Computed values

compound & symmetry & theory & closest Pt–Pt contact distance [angstrom] & closest Rh–Rh contact distance [angstrom] & shortest Pd–Pt distance [angstrom] & shortest Rh–Pd distance [angstrom] \\
\hline
Pt4Pd2Rh3 & C2/m, #12 & r²SCAN & 2.72 & 2.72 & 2.73 & 2.74 \\